2H-tungsten(IV) telluride, vanadium substituting for tungsten
functional: r2SCAN+rVV10 with HSE06 band edges
trap level Et − Ev (0/-): 0.33 eV
trap depth Ec − Et (0/-): 0.91 eV

Sr1.286Ba0.714In2O5 in Ima2, random solid solution
functional: HSE06
calculated band gap Eg: 2.28 eV

BaMg3(CO3)4 in R32, nickel substituting for magnesium, Δμ at the growth limit of lowest defect ΔHf
functional: r2SCAN with HSE06 band edges
remark: further charges may be stable
ΔEf(q = 0) with the Fermi energy at the VBM: 0.28 eV
ΔEf(q = -1) with the Fermi energy at the VBM: 5.23 eV
ΔEf(q = -2) with the Fermi energy at the VBM: 10.93 eV
ΔEf(q = -3) with the Fermi energy at the VBM: 17.41 eV
ΔEf(q = -4) with the Fermi energy at the VBM: 23.26 eV

SrMn2As2 in I4/mmm, (103) surface, top layer Mn, then As, from the bulk band edges
functional: HSE06
ionisation energy: 4.03 eV